{"formula": "C dangling bond (backed by three Si, a C adatom over a second-layer C) near the interface of SiO2 on the polar faces of 4H-SiC (model 2)", "case": "0.4 Å into the amorphous SiO2 from interface 1, the Si face (0001) of 4H-SiC against SiO2", "xc": "HSE06", "remark": "one site in one model; shallow levels aren't counted", "equilibrium charge state for EF = E_VBM of 4H-SiC [e]": 1, "most stable charge state when EF lies at the CBM of 4H-SiC [e]": 0.00}
{"formula": "clean Si(001)-2×1, strained by +1.5% in its plane", "case": "reaction Ge (adatom) + Si (top layer) → Ge (top layer) + Si (adatom) (an adatom's exchange into the top layer), 2.44 nm² cell", "xc": "rev-vdW-DF2//r2SCAN+rVV10", "remark": "not checked against measurements; a bare dimer is flat rather than buckled in some state; a spin crossing wasn't calculated; its electronic state is in doubt; on this stretched face a flat dimer may be lower", "Ea from an intermediate [eV]": 1.08, "energy barrier of the reverse step [eV]": 0.51, "maximum uphill energy along the reaction pathway, from any state to any later one [eV]": 1.14}
{"formula": "freestanding HfO2 membrane with (001) faces and 4 cation layers, derived from the polar oIII polymorph (Pca2_1)", "case": "c as the polar axis, uptake of 2 H2O per surface plus transfer of 1 H⁺ from the positive to the negative surface, cell area 26 Å²", "xc": "one-shot HSE06 on r2SCAN+rVV10 orbitals and geometries", "remark": "not checked against measurements; sensitive to the arrangement of H; the k-mesh can miss a band edge", "IE (positive polar face) [eV]": 6.79, "ionization potential of the negatively polarized surface [eV]": 6.23, "depth of the conduction band minimum below the vacuum level of the positive polar face [eV]": 1.22, "electron affinity (negative polarization face) [eV]": 0.65, "calculated VBM–CBM gap (counting any surface states) [eV]": 5.6}
{"formula": "H3PO4-induced rupture of the Zn–O bond of Zn(OH)(H2O)2–OSn(OH)3 in aqueous medium (cluster representing an oxide of In, Ga, Zn or Sn, like IGZO or ITO)", "case": "3 additional explicit water molecules, 1 M etchant, pathway in which the metal first binds the incoming group", "xc": "ωB97M-V/SMD//B3LYP-D4", "remark": "this method missed its lab check; the change with temperature is unreliable; the metal has fewer neighbors than in many solids, so may react far more easily than its film; the metal may hold too few waters; ωB97M-V's barriers on metals are below measured ones; forms with a further bridge, which can be much lower, were left out", "activation free energy at 80 °C (largest rise from the reactants or any earlier minimum) [kJ/mol]": 14.8, "lg(k/s⁻¹) per bond from Eyring theory at 80 °C and c(etchant) = 1 mol/L": 10.7, "activation free energy at 160 °C (largest rise from the reactants or any earlier minimum) [kJ/mol]": 16.1, "lg(k/s⁻¹) per bond from Eyring theory at 160 °C and c(etchant) = 1 mol/L": 11.0}
{"formula": "Ta(NH2)* + CH3OH* formation from Ta(CH3OH)(NH2)* on the (10-11) plane of ε-TaN with a terminating N layer", "xc": "optB88-vdW//rev-vdW-DF2", "remark": "this method puts whole depositions too far uphill", "reaction energy with each species adsorbed separately [eV]": -0.16}
{"formula": "Ge–H bond rupture by F⁻(aq) in the Ge model cluster GeH(GeH3)2–H", "case": "1 further explicit water, etchant at 1 mol/L, direct path with no adduct", "xc": "ωB97M-V/SMD//B3LYP-D4", "remark": "this method missed its lab check; the change with temperature is unreliable; with so few waters the separated reactants lie too high, so the etchant seems too reactive; ωB97M-V's barriers for Ge and SiGe are far above those from measured etch rates", "activation free energy at 80 °C (largest rise from the reactants or any earlier minimum) [kJ/mol]": 156.2, "lg(k/s⁻¹) per bond from Eyring theory at 80 °C and c(etchant) = 1 mol/L": -10.2}
{"formula": "amorphous Ga2O3", "case": "Ga atom (bonded to 5 O; 3.19 Å from the defect) at interstitial H (charge -1; as H on metal; nearest metals Ga at 1.6 Å, Ga at 2.8 Å, Ga at 2.9 Å, Ga at 3.0 Å and Ga at 3.2 Å)", "xc": "LAK on r2SCAN geometries", "remark": "such values missed their lab check; a learned potential made the glass; usually not the lowest form at this charge", "gallium-71 quadrupolar coupling C_Q [MHz]": -11.5}
{"formula": "OH on bare beta-Si3N4(0001)", "case": "adsorbed without dissociation, 0.67/nm²", "xc": "r2SCAN+rVV10", "remark": "not checked against measurements; the surface is metastable, as it has a lower form", "E_slab+ads − E_slab − E_ads,free [eV]": -4.47}